{"formula": "Si", "case": "pair made of a substitutional Te dopant and a F interstitial defect, charge 0, spin 1/2, about C3v symmetry, nucleus: Si with 4 Si at 2.35 to 2.36 Å, 5.79 Å from the atom with the most spin, mean of 6 alike", "xc": "DD-PBE0 on HSE06 geometries", "remark": "the cell is far too small for this state; sensitive to the k-mesh", "net spin on the atom (in its Voronoi cell) [electrons]": 0.006}
{"formula": "beta-Si3N4", "sg": "P63/m", "case": "Tc on Si's site, charge 0, spin 1/2, about Cs symmetry, nucleus: N with 2 Si at 1.70 to 1.72 Å and 1 Tc at 1.87 Å, 1.87 Å from the atom with the most spin", "xc": "r2SCAN on HSE06 geometries", "remark": "in a test radical the isotropic part was over 25% off the all-electron value", "isotropic ¹⁴N hyperfine coupling a [MHz]": -2.26, "axial ¹⁴N hyperfine coupling b (A∥ = a + 2b) [MHz]": -0.56}
{"formula": "parallel bilayer of H-WTe2 on ZrS2 midway between AbC AbA and AbC BcB stacking", "case": "sites lettered from the bottom, anions in capitals, strained to a common lattice", "xc": "optB86b-vdW", "remark": "not checked against measurements; rough, as the gap is nearly or fully closed; sensitive to the choice of valence shells", "energy relative to AbC AbA stacking [meV per unit cell]": 26.14, "interlayer spacing between the facing atomic planes [Å]": 3.267}
{"formula": "O vacancy near the interface of orthorhombic Hf₀.₅Zr₀.₅O₂(100) on amorphous SiO₂", "case": "0.3 Å into the orthorhombic Hf0.5Zr0.5O2 from interface 2", "xc": "TASK", "remark": "one site in one model; the defect moves or rebonds away from this site; the same calculation in HSE06 missed its lab check", "transition level above valence band of orthorhombic Hf0.5Zr0.5O2 (+2/0) [eV]": 3.43}
{"formula": "ordinary Ge-O bond near the interface of GeO₂ with Ge(001)", "case": "1.4 Å into the amorphous GeO2 from interface 1, total charge 0, reaction: among the atoms of Ge-O + H2O, a step that breaks Ge-O and O-H and forms Ge-O and O-H", "xc": "r²SCAN", "remark": "one path at one site in one model; a more direct path may be much lower; more than one step, with one saddle converged; not checked against measurements", "forward barrier [eV]": 0.67, "reverse barrier [eV]": 0.41}
{"formula": "amorphous In-Zn oxide (In:Zn = 1:2)", "case": "O atom (neighbours Zn at 1.98 Å (which has 4 O), Zn at 1.99 Å (4 O), Zn at 2.00 Å (4 O), In at 2.08 Å (5 O); 2.38 Å from the defect) at an O vacancy (charge +2; the missing O was bonded to 2 In and 2 Zn; nearest metals In at 2.4 Å, Zn at 2.5 Å, Zn at 2.7 Å, In at 2.8 Å and Zn at 2.9 Å)", "xc": "r²SCAN", "remark": "such values missed their lab check; a learned potential made the glass; includes a lasting rearrangement of the glass", "quadrupole coupling C_Q of ¹⁷O [MHz]": -3.37, "field-gradient asymmetry η": 0.46}
{"formula": "glassy As₂Se₃", "case": "reaction As-Se + H2 → As-H + H-Se of one molecule with one As-Se bond, at one 2.52 Å bond picked for a low product, with the attacked As bonded to 3 Se, and the leaving Se to 2 As at an angle of 87° to the bond", "xc": "r2SCAN+rVV10", "remark": "a learned potential made the glass", "calculated gap of the cell at Γ (before the molecule comes) [eV]": 1.42, "calculated gap of the cell at Γ (with the molecule beside it, before it reacts) [eV]": 1.42, "calculated gap of the cell at Γ (at the transition state) [eV]": 1.40, "calculated gap of the cell at Γ (in the product) [eV]": 1.35}
{"formula": "atomic Ru adsorbed on Ru/Si-terminated CsCl-type RuSi(110) precovered with 12.3 Si per nm²", "case": "0.97 nm² cell", "xc": "optB88-vdW//rev-vdW-DF2", "remark": "the same calculation in rev-vdW-DF2 missed its lab check on clean surfaces; the surface itself rearranges", "formation energy (against Ru(s)) [eV]": -0.36, "change in adsorption energy from the clean surface (positive if weaker) [eV]": -2.13}